Simulation summary

The (001) surface of ScSbO4 (space group P21/c) (5.3 Å film) was studied in HISS, where its E<sub>vac</sub> − E<sub>CBM</sub> equals 3.85 eV. A sheet of ZrGeSSe3 (space group Cmc21) (2 layers) was studied in vdW-DF3-opt1, where its E<sub>vac</sub> − E<sub>CBM</sub> equals 4.35 eV. Within HSE06, the (11-20) surface plane of CsTlZn<sub>2</sub>Sb<sub>2</sub> (space group P-3m1) (t<sub>film</sub> = 6.8 Å) is found to have an E<sub>vac</sub> − E<sub>CBM</sub> of 2.84 eV. The (101) surface plane of ScTe<sub>4</sub> (space group P4/mcc) (t<sub>film</sub> = 9.7 Å) was studied in HSE06, where its E<sub>vac</sub> − E<sub>CBM</sub> equals 4.73 eV. Within LDA, the (110) surface of BaGeAs2 (space group I-42d) (10.5 Å film) is found to have an E<sub>vac</sub> − E<sub>CBM</sub> of 3.33 eV. Within EV93, the (110) surface of Bi2Ge2O7 (space group C2/m) (11.3 Å film) is found to have an E<sub>vac</sub> − E<sub>CBM</sub> of 2.99 eV. The (11-20) surface of MgLa2HfO6 (space group R-3) (8.6 Å film) was studied in GGA-PBEsol, where its E<sub>vac</sub> − E<sub>CBM</sub> equals 2.13 eV. A two-dimensional (2D) nanosheet of In<sub>3</sub>Ga<sub>3</sub>SSe<sub>5</sub> (space group Cm) (1 monolayer) was studied in rVV10, where its E<sub>vac</sub> − E<sub>CBM</sub> equals 4.67 eV.